Simulation summary

Crystal  Symmetry  Case  Method  Remark  Result
trigonal Mo1 S2 Se4 W2  P3m1, No. 156  -  r2SCAN + spin-orbit coupling  -  spin-orbit-induced spin splitting in the valence band 470 meV
monoclinic Bi4 Ge1 S7  Cm, No. 8  n-type carriers  r2SCAN + spin-orbit coupling  The undoped crystal's own electrons and holes change the coefficient by 10 μV/K or more up to 10¹⁹ per cm³ at 600 K and up to 10¹⁹ at 900 K, and the second set's often at heavier doping and lower temperature too. Those values hang on the gap, and on giving electrons and holes the same relaxation time. r2SCAN usually makes a gap too narrow. HSE06 gives these bands a gap of 0.56 eV  max. power factor/τ (Seebeck magnitude ≥ 100 μV/K, T = 600 K) 6.5 ×10¹⁰ W/(m K² s)
monoclinic Bi1 Ca2 Ga1 O6  P21/c, No. 14  Bi-site W, μ_i fixed by the host's decomposition phases  r2SCAN with HSE06 band edges  further charges may be stable  formation energy (E_F = E_g/2) -0.45 eV
trigonal Mg1 O6 Ru2  P321, No. 150  -  r²SCAN  -  rms thermal displacement of Mg atoms parallel to c at 298 K 0.075 angstrom; Mg RMS displacement ⊥ c at 298 K 0.061 angstrom; rms thermal displacement of Ru atoms parallel to c at 298 K 0.049 angstrom; Ru RMS displacement ⊥ c at 298 K 0.048 angstrom; rms thermal displacement of O atoms parallel to c at 298 K 0.068 angstrom; O RMS displacement ⊥ c at 298 K 0.065 angstrom
P6/mmm NdGa2(0001) on F-43m BP(111)B  -  -  r2SCAN+rVV10 with HSE06 band edges  this method failed a lab check: a barrier's change between two metals on one substrate; 4f levels left out  electron Schottky barrier 1.18 eV; hole Schottky barrier 0.77 eV
tetragonal Co1 Rh1 Zr6  I4/mmm, No. 139  -  r2SCAN + spin-orbit coupling  -  MAE per unit volume -0.094 MJ/m³; E_MAE -0.094 meV per magnetic atom
Zn0.75Mn0.25S  F-43m, No. 216  random solid solution  r²SCAN  -  total spin moment per atom 0.00 μB per atom; excess volume relative to Vegard's law 0.3 %
monoclinic Br4 I3 Rb8  C2/m, No. 12  -  r2SCAN+rVV10 shifted to the HSE06 gap  -  principal refractive index at 589 nm (59° from a) 1.28; n (λ = 589 nm, E at 15° to c) 1.48; refractive index n along [010] at λ = 589 nm 1.48
monoclinic HfO2  P21/c  W on Hf's site next to interstitial O  r²SCAN  -  pairing energy ((W_Hf–O_i) (q = +4) formed from W_Hf (q = +2) + O_i (q = +2), energy released on pairing) -0.85 eV
trigonal Au2 Sb4 Sr3 Zn2  P-3m1, No. 164  gold-197 Mössbauer spectra  r2SCAN+rVV10  -  Mössbauer quadrupole splitting of gold 4.39 mm/s; electric field gradient (EFG) V_zz at gold nuclei 41.3 ×10²¹ V/m²; Au-site field-gradient asymmetry parameter 0.00
α-tin(II) oxide  P4/nmm, No. 129  O-site F paired with H in an interstitial position  HSE  -  pairing energy ((F_O–H_i) (q = 0) formed from F_O (q = +1) + H_i (q = +1) + 2 e⁻, energy released on pairing) 0.71 eV
monoclinic Au1 Ca6 N1 Pd2  P21/c, No. 14  gold-197 Mössbauer spectra  r²SCAN  -  Mössbauer quadrupole splitting of gold -0.64 mm/s; electric field gradient (EFG) V_zz at gold nuclei -6.01 ×10²¹ V/m²; Au-site field-gradient asymmetry parameter 0.15